First-principles data

Formula; System; Functional; Remark; Result
amorphous Si3N4 with 4.3 NH2 and 4.3 NH per 100 Å² of surface; reaction N-H* + HfI4 → N-HfI3* + HI, 1.16 nm² cell, gas at 10 Pa; transition-state theory on HSE06-D3(BJ)//r²SCAN+rVV10; "not checked against measurements; its edge-sharing tetrahedra may be unusually reactive; one patch of a glass that a learned potential made; other bonds change too; the adsorbed by-product has given its proton to another atom; the slab has a lower form"; "EA (Arrhenius) for volatile product desorption at 250 °C 1.00 eV; log10 k in s⁻¹ for the product desorption step at 250 °C 6.2"
methylated amorphous SiO2 (a model of SiOCH), with 2.8 Si-CH3 and 1.4 OH per nm², carrying the product of O-H* + Ru(EtCp)2 → O-Ru(EtCp)* + EtCpH; reaction Ru(EtCp)* + H2 → RuH* + EtCpH, 1.45 nm² cell, gas at 10 Pa; transition-state theory on r²SCAN+rVV10; "not checked against measurements; one patch of a glass that a learned potential made; the precursor's own reaction is doubtful; the slab may have a lower form"; "EA (Arrhenius) for volatile product desorption at 250 °C 1.81 eV; log₁₀ of the Arrhenius prefactor for desorption of the gaseous reaction product, in s⁻¹, at 250 °C 19.1; log10 k in s⁻¹ for the product desorption step at 250 °C 1.6"